With PET-MAD-S 1.6 (machine-learned potential), we obtain for the VTe$_{4}$ (100) surface (P4/mcc, no. 124) (19.1 Å thick film) (remark: doubtful: the cells may differ in a second way, such as a distortion that only some of them made, so their differences needn't come from the stated change) a surface energy of -0.03 J/m².
With PET-OMat-S (machine-learned potential), we obtain for the Fe$_{5}$Si (11-20) surface (P-3m1, no. 164) (3.9 Å thick film) a surface energy of 2.31 J/m².
Calculations on the Hf$_{6}$Si$_{2}$P (10-10) surface (P-62m, no. 189) (12.4 Å thick film) with r²SCAN yield a surface energy of 2.31 J/m².
Calculations on the (010) surface of α-OsP4 (P21/c) (18.7 Å film) with r²SCAN yield a surface energy of 1.62 J/m².
With vdW-DF-C09, we obtain for the (110) surface of Mg4In3Ga2 (C2/m) (8.0 Å film) (remark: doubtful: it includes the strain energy of another functional's geometry) a surface energy of 0.81 J/m².
With PET-OMat-S (machine-learned potential), we obtain for the SnAu$_{5}$Y$_{6}$ (010) surface (Cmmm, no. 65) (15.2 Å thick film) a surface energy of 0.86 J/m².
Calculations on the MoPt2-type Pt$_{2}$W (010) surface (7.9 Å thick film) with r²SCAN yield a surface energy of 3.12 J/m².
With HSE06, we obtain for the (010) surface of Ni3Sn2Sb2 (Cm) (6.0 Å film) (remark: doubtful: it includes the strain energy of another functional's geometry) a surface energy of 1.00 J/m².
With PBEsol, we obtain for the Pb$_{4}$CaS$_{5}$ (001) surface (Immm, no. 71) (10.4 Å thick film) a surface energy of 0.62 J/m².
With r²SCAN, we obtain for the VCaGe$_{3}$ (10-10) surface (P6$_{3}$/mmc, no. 194) (21.3 Å thick film) a surface energy of 0.96 J/m².
With PBEsol, we obtain for the AlSiO$_{3}$ (10-10) surface (P-31m, no. 162) (4.1 Å thick film) a surface energy of 1.50 J/m².
Calculations on the AgMgSr (001) surface (Pnma, no. 62) (8.8 Å thick film) with PET-MAD-S 1.6 (machine-learned potential) yield a surface energy of 0.68 J/m².
With PBEsol, we obtain for the MoNbSi (10-10) surface (P-62m, no. 189) (11.9 Å thick film) a surface energy of 2.97 J/m².
With r2SCAN+SOC, we obtain for the (100) surface of Ti5Pd (Cmmm) (4.4 Å film) (remark: doubtful: it includes the strain energy of another functional's geometry) a surface energy of 1.89 J/m².
Calculations on the (010) surface of Mg2ZnO3 (Ama2) (4.0 Å film) with HSE06 yield a surface energy of 0.92 J/m².
With optB88-vdW, we obtain for the SnAu$_{3}$Ag (110) surface (C2/c, no. 15) (9.1 Å thick film) (remark: doubtful: it includes the strain energy of another functional's geometry) a surface energy of 0.91 J/m².
Calculations on the monoclinic GeO$_{2}$ (001) surface (P2$_{1}$/c, no. 14) (9.6 Å thick film) with HSE06 yield a surface energy of 1.23 J/m².
Calculations on the NiTa$_{2}$Ge (001) surface (P2$_{1}$/m, no. 11) (13.1 Å thick film) with HSE06 (remark: doubtful: it includes the strain energy of another functional's geometry) yield a surface energy of 2.56 J/m².
With r2SCAN+D4, we obtain for the (110) surface of In4HgSe3 (Pmn21) (12.0 Å film) (remark: doubtful: it includes the strain energy of another functional's geometry) a surface energy of 0.40 J/m².
With vdW-DF-cx, we obtain for the ordered Ta$_{1.5}$Nb$_{0.5}$Mo (110) surface (P4/mmm, no. 123) (9.1 Å thick film) (remark: doubtful: it includes the strain energy of another functional's geometry) a surface energy of 3.04 J/m².
With r²SCAN, we obtain for the CdCu$_{2}$GeSSe$_{3}$ (010) surface (Cm, no. 8) (12.0 Å thick film) a surface energy of 0.55 J/m².
Calculations on the (11-20) surface of NaTbS2 (R-3m) (7.9 Å film) with PBEsol yield a surface energy of 0.86 J/m².
With MS1, we obtain for the (101) surface of PtAl4Ge (P4/mmm) (10.3 Å film) (remark: doubtful: it includes the strain energy of another functional's geometry) a surface energy of 0.97 J/m².
With r²SCAN, we obtain for the Mo$_{2}$Nb$_{2}$CN$_{3}$ (110) surface (P2/m, no. 10) (5.1 Å thick film) a surface energy of 2.38 J/m².